Q: What does r²SCAN give for ZrTiPd in P4/nmm?
A: The calculated E_gap is 0.0 eV.

Q: What does r²SCAN give for a (10-10)-oriented Ag7Au2 surface in P-62m, #189 (13.7 Å film)?
A: The calculated E_gap is 0.0 eV.

Task: estimate the PBEsol result for a neutral Ga-on-In antisite in InGaAl3N5 in Imm2 (50-atom cell, from the pure elements).
Answer: defect formation enthalpy ΔHf -1.3 eV

Q: What does r²SCAN give for a (100)-oriented Zn2Co5Mn surface in I4/mmm, #139 (4.0 Å film)?
A: The γ_surf is 1.7 J/m².

Task: estimate the r²SCAN result for Mg2SiTe4 in I-42m.
Answer: a-axis lattice constant 6.635 Å and cell parameter along the c axis 11.04 Å

Q: What does PBEsol give for a slab model of the (100) surface of NiPtFe (about 8 Å thick (on the ordered crystal's own axes), with Pd for the outermost Fe)?
A: The average nearest-neighbor distance is 2.522 Å, the thickness between the outermost atoms is 6.524 Å and the shortest interatomic distance between a substituted site and the remainder of the film is 2.537 Å.

Q: What does HSE06 give for Zr2AuAl2 in P4/mbm?
A: The density of electronic states g(E) within roughly 0.4 eV on either side of the Fermi level is 0.293 states/eV per atom.

Task: estimate the r²SCAN result for a (100)-oriented PdNa2Se2 surface in Cmc2_1, #36 (3.7 Å film).
Answer: calculated lowest direct band-gap energy E_dir 1.380 eV

Q: What does r²SCAN give for Pt substituting for Rh in TaRh2Zn in I4/mmm (1 in 16)?
A: The density of electronic states g(E) within roughly 0.4 eV on either side of the Fermi level is 0.318 states/eV per atom.

Q: What does HSE06 give for Hf2TeSe in Pc, #7 (remark: doubtful: it includes the strain energy of another functional's geometry)?
A: The energy relative to the composition-weighted average of HfSe and HfTe in their I41md forms is 65.56 meV atom⁻¹.

Q: What does N12 give for YbCd2 in P63/mmc?
A: The density of electronic states g(E) within roughly 0.4 eV on either side of the Fermi level is 0.460 states/eV per atom.

Task: estimate the PET-OMat-S (machine-learned potential) result for a neutral zirconium antisite on the ruthenium site (next to 4 Hf and 4 Zr) in Ru4ZrHf3 in Pmmm, #47 (32-atom cell, from the pure elements).
Answer: defect formation enthalpy ΔHf 2.8 eV

Q: What does r²SCAN give for CuUBa2O6 in I4/m, #87?
A: The maximum spin magnetic moment on a single atom is 0.646 Bohr magnetons.

Task: estimate the optB88-vdW result for a (10-11)-oriented Cu2Co3 surface in R-3m, #166 (8.5 Å film).
Answer: density of electronic states g(E) within roughly 0.2 eV on either side of the Fermi level 0.922 states/eV per atom, electron spin polarization in an energy window around EF -65.40 % and maximum spin magnetic moment on a single atom 1.838 Bohr magnetons

Task: estimate the HSE06 result for a neutral helium interstitial defect in ZnPdSrGe2 in I-4m2, #119 (25-atom cell).
Answer: density of electronic states g(E) within roughly 0.4 eV on either side of the Fermi level 0.264 states/eV per atom

Q: What does HSE06 give for a tungsten substitutional on tantalum in V2NbTaO6 in R3, #146 (1 in 4)?
A: The density of electronic states g(E) within roughly 0.4 eV on either side of the Fermi level is 0.058 states/eV per atom, the electron spin polarization in an energy window around EF is -97.23 %, the total spin magnetic moment of the cell is 15 Bohr magnetons and the maximum spin magnetic moment on a single atom is 2.284 Bohr magnetons.